Compound  Space group  Method  Result
Cs3AsSe3  P2_13, No. 198  r2SCAN+rVV10  density 4.11 g/cm3; ΔE vs. competing phases 19 meV/atom; cohesive energy E_c 3.03 eV per atom
ordered Mg1.5Cd0.5VF6  Cmm2, No. 35  r2SCAN+U  density 3.92 g/cm3; ΔE vs. competing phases 23 meV/atom
Ca3CdO4  C2/m, No. 12  DFT-r2SCAN  density 4.55 g/cm3; ΔE vs. competing phases 0 meV/atom; cohesive energy E_c 5.08 eV per atom
PtTiS4  P-3m1  r2SCAN+rVV10  density 5.32 g/cm3; ΔE vs. competing phases 8 meV/atom; cohesive energy E_c 4.84 eV per atom
Nb2WAu  P4/nmm, No. 129  DFT-r2SCAN  density 13.64 g/cm3; cohesive energy E_c 6.15 eV per atom; DOS at E_F 0.586 per eV per atom
ordered Sb2Te0.5Se2.5  P2/m, No. 10  r2SCAN+rVV10  density 5.96 g/cm3; ΔE vs. competing phases 40 meV/atom; cohesive energy E_c 2.93 eV per atom
VS2  P1, No. 1  r2SCAN+U+rVV10  density 3.41 g/cm3; DOS at E_F 0.14 per eV per atom
Ag5Al  P-62m, No. 189  DFT-r2SCAN  density 9.31 g/cm3; ΔE vs. competing phases 24 meV/atom; cohesive energy E_c 3.02 eV per atom; DOS at E_F 0.23 per eV per atom